CH<sub>3</sub>OH(ads) → CH<sub>3</sub>(ads) + OH(ads) on Cl-covered Rh(111), initial Cl coverage 6.0 atoms nm⁻² (1.01 nm² cell) was studied in RPBE//rev-vdW-DF2, where its transition-state energy relative to the adsorbed reactant equals 2.11 eV, its reverse activation barrier from the separately adsorbed products equals 1.64 eV, its E<sub>a</sub>,app (from the gas-phase reactant) equals 2.11 eV and its ΔE<sub>a</sub>,app (covered − clean), with gas-phase reference states equals 0.14 eV.
Within rev-vdW-DF2, the band of the O-H stretch of hydrogen-bonded OH bonded to two Hf (the lower in wavenumber of 2 such; one mode per cell) at the reacting site after the step O-H* + SiMe3(NMe2) → O-SiMe3* + HNMe2 on hydroxylated (001) face of monoclinic-phase HfO<sub>2</sub> with bridge-bonded OH at an areal density of 7.6 nm⁻² (1.1 nm² cell) (remark: the product may have lower forms) is found to have a mean internuclear distance r of the bonds taking part in the stretch of 1.004 Å.
Within DFT-PBEsol, bulk diffusion of Ag in fcc Cu (remark: the same calculation in r2SCAN missed its lab check) is found to have an energy of substitutional Ag relative to the lowest-energy Ag configuration there of 0.00 eV and an energy of substitutional Ag paired with an Cu-site vacancy, relative to the lowest-energy Ag state there of 1.11 eV.
The band of the bend of OH bonded to Si (2 modes per cell) at the reacting site after the step O-H* + SiMe3(NMe2) → O-SiMe3* + HNMe2 on (0001)-oriented SiC (4H polytype) with one OH bonded to each uppermost silicon atom (1.0 nm² cell) was studied in r²SCAN+rVV10 (remark: an idealized termination; the product may have lower forms), where its relative weight of the specified vibration in the band equals 78 %.
Within PBE0-D3(BJ)//ωB97X-D3(BJ), dissociative electron ionisation of an isolated FCO molecule into CO⁺, atomic fluorine and 2 outgoing electrons (remark: not checked against measurements) is found to have a thermodynamic threshold (T = 0 K) of 15.78 eV.
Within ωB97M-V//ωB97X-D3(BJ), the gas-phase dissociation GaMe(OSiH3) → GaMe + SiH3O (remark: not checked against measurements) is found to have an energy required to break the bond at T = 0 K of 3.05 eV.
Within DFT (r2SCAN), rock-salt hafnium(III) nitride (remark: not checked against measurements) is found to have an EPC constant λ of 0.958, a transport electron-phonon coupling constant λ<sub>tr</sub> of 1.33 and a logarithmically averaged phonon energy ħω_log of 22.1 meV.
Within PBEsol on r²SCAN+rVV10 geometries, rutile TiO2 with 1 Ge for Ti in 8 formula units ((001) film at +2% biaxial strain, space group P-1, the ideal rutile cell's axes a ≤ b) (remark: this method missed its lab check) is found to have an ε<sub>∞</sub> along a of 6.54, an ion-clamped dielectric constant along b of 6.56 and an optical permittivity ε<sub>∞</sub> along c of 8.15.
the OH⁻-induced splitting of the Si–N bond of the water-solvated silicon nitride cluster Si(NH<sub>2</sub>)F<sub>2</sub>-NH<sub>2</sub> (3 further explicit waters, etchant at 1 mol/L, associative path) was studied in ωB97M-V/C-PCM//B3LYP-D4 (remark: this method missed its lab check), where its Gibbs energy ΔG of the post-reactive complex relative to the reactants at infinite separation (25 °C) equals -82.7 kJ/mol.
Within rev-vdW-DF2//r²SCAN+rVV10, an inhibitor layer of trichloro(propyl)silane (bound by Si(nPr)Cl3 → SiC3H7* + 3 Cl*) on bare W(110) slab (1.48 nm² cell) (remark: r2SCAN+rVV10 missed its lab check on layers' densities and losses) is found to have a saturation uptake per unit area, until sites run out or further molecules gain over 0.9 eV less than the first of 1.3 molecules per nm².
Within RPBE//rev-vdW-DF2, the reaction CoCp(CO)2* → Co(CO)2* + (Cp)* on Co/Si-terminated CoSi2(110) (remark: it probably has a faster way to split) is found to have a transition-state energy relative to the adsorbed reactant of 0.21 eV and an E<sub>a</sub>,app (from the gas-phase reactant) of -0.08 eV.
Within HSE06 (partly with r²SCAN force constants) + T-matrix and Boltzmann transport, Be substituting for Zn (BeZn) in zinc monoxide (neutral, 1e20 defects/cm³, averaged over directions) (remark: the same calculation in r2SCAN missed its lab check) is found to have a 200 K lattice thermal conductivity of 69.7 W m⁻¹ K⁻¹, a 400 K lattice thermal conductivity of 31.9 W m⁻¹ K⁻¹ and a 600 K lattice thermal conductivity of 19.9 W m⁻¹ K⁻¹.